First-principles data

r2SCAN run on Ra2BiO4 (Cmmm) finished: density = 8.90 g/cm³, cohesive energy = 4.51 eV/atom, states at Fermi level = 0.023 per eV per atom
r2SCAN run on BaAl2 (I41/amd) finished: density = 3.46 g/cm³, energy above competing phases = 92 meV/atom, cohesive energy = 3.28 eV/atom, states at Fermi level = 0.52 per eV per atom